Computed values

- amorphous Ga-Zn oxide (Ga:Zn = 2:1), O atom (bonded to 2 Ga and 1 Zn; 3.54 Å from the defect) at an O vacancy holding one H (charge +1; as H on metal; the missing O was bonded to 2 Ga and 1 Zn; nearest metals Ga at 1.7 Å, Zn at 3.0 Å, Ga at 3.0 Å, Ga at 3.2 Å and Ga at 3.5 Å): HSE06 on r²SCAN geometries (remark: such values missed their lab check; a learned potential made the glass; includes a lasting rearrangement of the glass) quadrupole coupling C_Q of ¹⁷O 5.54 MHz
- bare W(110), Cl atom (in ClSi; bonded to Si) of reacted SiCl2 (split into ClSi (on W) and Cl (on W)), coverage 0.88 per nm²: r²SCAN ΔSCF on r²SCAN+rVV10 geometries (remark: its lab check passed, but had no case like this; other products may be lower) core-level Cl 2p3/2 binding energy (from the Fermi level, calibrated to one measured line) 198.95 eV
- amorphous Ga-Zn oxide (Ga:Zn = 1:1), Zn atom (bonded to 4 O at 1.94 to 2.06 Å), defect-free, quenched sample 6: DFT-r2SCAN (remark: such values missed their lab check; a learned potential made the glass) quadrupole coupling C_Q of ⁶⁷Zn -14.0 MHz, field-gradient asymmetry η 0.61
- bixbyite In2O3 (space group Ia-3), N on O's site next to N on O's site, charge +2, spin 1, about C2 symmetry, nucleus: O with 4 In at 2.13 to 2.25 Å, 3.5 Å from the atom with the most spin, mean of 2 alike: DFT-HSE06 isotropic ¹⁷O hyperfine coupling a -2.38 MHz, axial ¹⁷O hyperfine coupling b (A∥ = a + 2b) -0.96 MHz, quadrupole coupling eQVzz/h of ¹⁷O 1.78 MHz, field-gradient asymmetry η 0.37, net spin on the atom (in its Voronoi cell) 0.011 electrons, net s spin on the atom (in its PAW sphere) 0.001 electrons
- gas-phase protonolysis MoO₂I₂ + HN(CH₃)₂ → MoO₂(N(CH₃)₂)I + HI: CCSD(T)//ωB97X-D3(BJ) (remark: the same calculation in ωB97M-V missed its lab check on activation energies; its basis overbinds saddles with such heavy atoms, so the barrier is probably too low) activation enthalpy at 298 K (from separated reactants, singlet path) 29.3 kJ/mol
- fluorinated m-HfO₂(1̄11) slab with F coverage of 18.3 nm⁻², one impact of a neutral 50 eV Ne atom, incidence normal to the surface, impact site 0.1 Å from the uppermost Hf atom, passing 0.54 Å from F sitting 1.8 Å above the top and 0.10 Å from Hf sitting at the top, target at 0 K, depths relative to the host's topmost atom, positive down: r²SCAN molecular dynamics (remark: one trajectory, not a mean) gain in potential energy (at 263.6 fs) 17.27 eV
- amorphous Na2Si2O5, one H2O molecule, at one cell's bottleneck, in a ring of 1 Na, 6 Si and 7 O atoms, centred 1.18 Å from the nearest atom of the undisturbed glass, closest contact H to O 1.43 Å, at the transition state: r²SCAN+rVV10 (remark: a learned potential made the glass; bonds of the glass change; for the intact gas, which may also react with the glass; one of the path's saddles is unconfirmed, so the barrier may be too low; a lower path may be missing) Bader charge of the molecule -0.09 e, longest bond length in the molecule 1.043 Å, largest displacement of an atom of the glass 1.10 Å, strain energy of the glass 1.36 eV
- Si(111), with one OH on each top Si atom, ordered monolayer of the aminosilane C22H49NSi (O-H* + R-SiMe2(NMe2) → O-SiMe2R* + HNMe2, R = octadecyl), 2.61 molecules/nm², 1 per cell: rev-vdW-DF2 (remark: this kind of calculation missed its lab check; such tilts were far too large) tilt of the tails from the surface normal 62 degrees